DFT results

Crystal	System	Functional	Remark	Change in standard Gibbs free energy at 25 °C [kJ/mol]
the aqueous conversion of [RuO(OH)4] (distorted square pyramidal, singlet) to [RuO2(OH)2(H2O)] (trigonal bipyramidal, triplet)	balanced by liquid water	ωB97M-V/SMD//B3LYP-D4 with no outer waters	not checked against measurements	28.6
aqueous conversion of [TiCl(OH)3(H2O)2] (distorted octahedral, singlet) to [TiCl(OH)3] (tetrahedral, singlet)	reaction balanced with liquid water	PBE0-D3(BJ)/SMD//B3LYP-D4 with no outer waters	not checked against measurements	-8.8
the aqueous conversion of [WO2F2(OH)2]²⁻ (distorted octahedral, singlet) to [WO3F2]²⁻ (trigonal bipyramidal, singlet)	balanced by liquid water	ωB97M-V/SMD//B3LYP-D4 with no outer waters	not checked against measurements	10.2
aqueous conversion of [Cr(HPO4)(H2O)5]⁺ (octahedral, quartet, ligand bound by 1 phosphoryl O, protonated at phosphoryl O) to [Cr(HPO4)(H2O)4]⁺ (octahedral, quartet, ligand bound by 2 phosphoryl O, protonated at phosphoryl O)	balanced by liquid water; ligand, in any protonation state: phosphate	r2SCAN-D4/SMD//B3LYP-D4 with no outer waters	not checked against measurements	7.2
aqueous conversion of [CeO(H2O)6]²⁺ (pentagonal bipyramidal, singlet) to [CeO(H2O)5]²⁺ (octahedral, singlet)	reaction balanced with liquid water	ωB97M-V/SMD//B3LYP-D4 with no outer waters	not checked against measurements	8.7
aqueous conversion of [Ti(CH3O3S)(OH)3(H2O)2] (distorted octahedral, singlet, ligand bound by 1 sulfuryl O) to [Ti(CH3O3S)(OH)3(H2O)] (trigonal bipyramidal, singlet, ligand bound by 1 sulfuryl O)	balanced by liquid water; ligand, in any protonation state: methanesulfonate	LC-ωPBE-D3(BJ)/SMD//B3LYP-D4 with no outer waters	not checked against measurements	9.8
the aqueous conversion of [Ga(NO2)(H2O)5]²⁺ (octahedral, singlet, ligand bound by 1 O) to [Ga(NO2)(H2O)4]²⁺ (capped octahedral, singlet, ligand bound by 1 N and 2 O)	balanced by liquid water; ligand, in any protonation state: nitrite	r2SCAN-D4/SMD//B3LYP-D4 with no outer waters	not checked against measurements	9.8
aqueous conversion of [Bi(C4H4O6)(H2O)5]⁺ (distorted pentagonal bipyramidal, singlet, ligand bound by 1 alcohol O and 1 carboxyl O, protonated at alcohol O and carboxyl O) to [Bi(C4H4O6)(H2O)2]⁺ (square pyramidal, singlet, ligand bound by 1 alcohol O, 1 alcohol OH and 1 carboxyl O, protonated at carboxyl O and coordinated alcohol O)	balanced by liquid water; ligand, in any protonation state: L-tartrate	LC-ωPBE-D3(BJ)/SMD//B3LYP-D4 with no outer waters	not checked against measurements	-3.1
aqueous conversion of [La(HO2)3(H2O)3] (roughly tricapped trigonal prismatic, singlet, ligand bound by 3 O and 3 OH, protonated at coordinated O ×3) to [La(HO2)3(H2O)2] (square antiprismatic, singlet, ligand bound by 3 O and 3 OH, protonated at coordinated O ×3)	balanced by liquid water; ligand, in any protonation state: peroxide	LC-ωPBE-D3(BJ)/SMD//B3LYP-D4 with no outer waters	not checked against measurements	-1.8
aqueous conversion of [In(C8H5O4)(OH)(H2O)4]⁺ (octahedral, singlet, ligand bound by 1 carboxyl O, protonated at carboxyl O) to [In(C8H5O4)(OH)(H2O)5]⁺ (capped trigonal prismatic, singlet, ligand bound by 1 carboxyl O, protonated at carboxyl O)	balanced by liquid water; ligand, in any protonation state: phthalate	ωB97M-V/SMD//B3LYP-D4 with 12 explicit outer waters and a learned potential's vibrations	not checked against measurements; unsure by about 10 kJ/mol	35.0
aqueous conversion of [In(C3H2O4)(H2O)4]⁺ (octahedral, singlet, ligand bound by 2 carboxyl O) to [In(C3H2O4)(H2O)5]⁺ (capped trigonal prismatic, singlet, ligand bound by 2 carboxyl O)	balanced by liquid water; ligand, in any protonation state: malonate	LC-ωPBE-D3(BJ)/SMD//B3LYP-D4 with no outer waters	not checked against measurements	22.1
the aqueous conversion of [CrCl(H2O)4]⁺ (square pyramidal, quintet) to [CrCl(H2O)3]⁺ (square planar, quintet)	balanced by liquid water	r2SCAN-D4/SMD//B3LYP-D4 with no outer waters	not checked against measurements	10.9